First-principles data

## tetragonal In3CuCa (#107)
r2SCAN results
small-sphere absorption in water over the 400–700 nm range: 12 μm²/μm³
small-sphere absorption in water over the 700–1350 nm range: 6.1 μm²/μm³

## PdRh2S4 (Fd-3m)
r2SCAN results
small-sphere absorption in water over the 400–700 nm range: 13 μm²/μm³
small-sphere absorption in water over the 700–1350 nm range: 6.8 μm²/μm³

## CsRu2O8 (R-3m)
r2SCAN results
small-sphere absorption in water over the 400–700 nm range: 0.69 μm²/μm³
small-sphere absorption in water over the 700–1350 nm range: 0.07 μm²/μm³

## YRhAl11 (C2/m)
r2SCAN results
small-sphere absorption in water over the 400–700 nm range: 8.8 μm²/μm³
small-sphere absorption in water over the 700–1350 nm range: 2.2 μm²/μm³

## orthorhombic Pt2TaMg (#25)
r2SCAN results
small-sphere absorption in water over the 400–700 nm range: 18 μm²/μm³
small-sphere absorption in water over the 700–1350 nm range: 5.5 μm²/μm³

## tetragonal InNi2Pr2 (#127)
r2SCAN results
small-sphere absorption in water over the 400–700 nm range: 17 μm²/μm³
small-sphere absorption in water over the 700–1350 nm range: 5.2 μm²/μm³

## Y2CoB10 (Pbam)
r2SCAN results
small-sphere absorption in water over the 400–700 nm range: 12 μm²/μm³
small-sphere absorption in water over the 700–1350 nm range: 7.7 μm²/μm³

## orthorhombic AuCa2P (#38)
r2SCAN results
small-sphere absorption in water over the 400–700 nm range: 9.2 μm²/μm³
small-sphere absorption in water over the 700–1350 nm range: 4.2 μm²/μm³

## Ca3Zn4In2 (C2/m)
r2SCAN results
small-sphere absorption in water over the 400–700 nm range: 28 μm²/μm³
small-sphere absorption in water over the 700–1350 nm range: 4.2 μm²/μm³

## tetragonal Ni8BaAs4 (#87)
r2SCAN results
small-sphere absorption in water over the 400–700 nm range: 23 μm²/μm³
small-sphere absorption in water over the 700–1350 nm range: 5.9 μm²/μm³

## orthorhombic Ag2MgBa (#59)
r2SCAN results
small-sphere absorption in water over the 400–700 nm range: 42 μm²/μm³
small-sphere absorption in water over the 700–1350 nm range: 4.6 μm²/μm³

## tetragonal SnMgBa (#129)
r2SCAN results
small-sphere absorption in water over the 400–700 nm range: 12 μm²/μm³
small-sphere absorption in water over the 700–1350 nm range: 1.9 μm²/μm³

## tetragonal Au4Cu2Ca (#139)
r2SCAN results
small-sphere absorption in water over the 400–700 nm range: 24 μm²/μm³
small-sphere absorption in water over the 700–1350 nm range: 4.0 μm²/μm³

## Sr2Mg3ZnGe4 (P-4m2)
r2SCAN results
small-sphere absorption in water over the 400–700 nm range: 10 μm²/μm³
small-sphere absorption in water over the 700–1350 nm range: 9.3 μm²/μm³

## hexagonal AlTi2O (#194)
r2SCAN results
small-sphere absorption in water over the 400–700 nm range: 15 μm²/μm³
small-sphere absorption in water over the 700–1350 nm range: 4.3 μm²/μm³

## orthorhombic IrRhZr2 (#63)
r2SCAN results
small-sphere absorption in water over the 400–700 nm range: 13 μm²/μm³
small-sphere absorption in water over the 700–1350 nm range: 4.4 μm²/μm³